First-principles data

NdGeBi (space group Cmcm) was studied in DFT-PBEsol, where its ΔE_f equals -0.67 eV atom⁻¹.